Simulation summary

At the r²SCAN level, the (110) surface of Lu3Bi5O12 (I-43m) shows a surface energy σ of 0.64 J m-2.
According to r²SCAN, the (42-1) surface of NaY7Ag2Si6As4 (Cm) has a surface energy σ of 0.88 J m-2.
According to r2SCAN+rVV10, the (104) surface of CsSnTe2 (P4/nmm, #129) (remark: perhaps lowered by a distortion) has a surface energy σ of 0.21 J m-2.
At the r²SCAN level, the (20-21) surface of Ta4CN3 (P6_3/mmc, #194) shows a surface energy σ of 2.88 J m-2.
At the r²SCAN level, the (0001) surface of NiPt2 (R-3m) shows a surface energy σ of 1.10 J m-2.
At the r²SCAN level, the (010) surface of Rb2SiO3 (Cmce) shows a surface energy σ of 0.19 J m-2.
According to r²SCAN, the (40-3) surface of β-Bi2Ti4O11 has a surface energy σ of 0.78 J m-2.
According to r²SCAN, the (10-11) surface of Ru2B (P63/mmc) has a surface energy σ of 2.90 J m-2.
According to r²SCAN, the (10-10) surface of Ru3IrGaGe3 (R3) has a surface energy σ of 1.84 J m-2.
At the r²SCAN level, the (10-11) surface of Ca6IrCu5As6 (P-62m, #189) shows a surface energy σ of 1.04 J m-2.
According to r²SCAN, the (110) surface of HfPdAuIn (F-43m) has a surface energy σ of 1.35 J m-2.
At the r²SCAN level, the (0001) surface of Y3Cd2Ga4Si2 (P-3m1, #164) shows a surface energy σ of 0.72 J m-2.